DFT results

| formula | functional | remark | result | experiment |
|---|---|---|---|---|
| La3Sn7 on a GaSb(001) substrate | r2SCAN | - | specific interface energy γi 0.08 J/m² | - |
| Ni(111)/wolframite-structured InTaO4(010) interface | r2SCAN+rVV10 | - | interlayer distance at the interface 1.82 Å | - |
| P6_3/mmc Ru2B3(10-10)/I4_1/amd HfSiO4(100) junction | r2SCAN+rVV10 | this method failed a lab check: work of separation | work of separation per unit area 1.31 J/m² | - |
| PdTe2/single-layer WS2 junction | r2SCAN+rVV10 with HSE06 band edges | this method failed a lab check: a barrier's change between two contacts, against spectra | electron barrier height 0.961 eV; hole barrier height 1.106 eV | - |
| Fd-3m Si(100) grown on I4_1/a CaWO4(001) | r2SCAN+rVV10 with HSE06 band edges | - | valence band offset Ev(Si) − Ev(CaWO4) 5.01 eV; conduction band offset Ec(Si) − Ec(CaWO4) 0.54 eV | - |
| I4_1md NbP(101)/I4_1/amd ZrSiO4(100) junction | r2SCAN+rVV10 | this method failed a lab check: work of separation | work of separation per unit area 1.49 J/m² | - |
| Pnma Ni3B(001)/P2_1/c Ba3P14(010) junction | r2SCAN+rVV10 | - | minimum distance across the interface d_min 2.05 Å; interfacial dipole energy 0.07 eV | - |
| a-Ti0.9Nd0.1O1.95 deposited on InGaAs2 | r2SCAN with hybrid band edges | a learned potential made the glass; this method failed its lab check; 4f levels left out | conduction band offset (CBO, Ti0.9Nd0.1O1.95 relative to InGaAs2) 1.483 eV; valence band offset (VBO, hole barrier) 2.534 eV | - |
| YSi on an InGaP2(110) substrate | r2SCAN with HSE06 band edges | this method failed a lab check: a barrier's change between two contacts on one III–V crystal; this method failed a lab check: a barrier's change between two nitrides or other such compounds on Si or Ge | electron barrier height 0.53 eV; hole barrier height 1.20 eV | - |
| R-3m CuAlO2(01-12) grown on I4_1/amd Mg2NF(001) | r2SCAN+rVV10 with HSE06 band edges | - | valence band offset Ev(CuAlO2) − Ev(Mg2NF) 0.17 eV; conduction band offset Ec(CuAlO2) − Ec(Mg2NF) 0.00 eV | - |
| crystalline Nb3MoC4 on top of a-HfO2 | r2SCAN | a learned potential made the glass; this method failed its lab check | effective metal work function 4.227 eV | - |
| Zr5Si3 on a Si(111) substrate, with interfacial S | r2SCAN | - | specific interface energy γi -0.08 J/m² | - |
| Pm-3m Ca3PN(100) grown on P4_12_12 TeO2(101) | r2SCAN+rVV10 with HSE06 band edges | - | valence band offset Ev(Ca3PN) − Ev(TeO2) 3.29 eV; conduction band offset Ec(Ca3PN) − Ec(TeO2) 0.78 eV | - |
| P6_3/mmc Pr(0001)/Fm-3m HfN(100) junction | r2SCAN+rVV10 | - | work of separation per unit area 2.01 J/m²; minimum distance across the interface d_min 2.74 Å; contact potential across the interface 1.15 eV | - |
| Pnma LaInO3(100) grown on Pm-3m BaSnO3(110) | r2SCAN+rVV10 | this method missed its lab check | valence band offset Ev(LaInO3) − Ev(BaSnO3) 0.24 eV; conduction band offset Ec(LaInO3) − Ec(BaSnO3) 2.13 eV | the interface of BaSnO3 with LaInO3 (perovskite): conduction band offset 1.6 eV (in size, approximate) |
| RuAl(110) on C-ended Ti3AlC(111) (antiperovskite structure) | r2SCAN+rVV10 | - | interlayer distance at the interface 1.31 Å | - |